formula & symmetry & method & result \\
\hline
Bi7NbSi8O28 & P1 & HSEsol & ρ$_{calc}$ 6.46 g/cm^3; decomposition energy (negative if stable) 102 meV atom⁻¹ \\
orthorhombic Dy$_3$Ni$_3$Cu & Cmcm & r²SCAN & modulus of rigidity (G) 22 GPa; E 62 GPa \\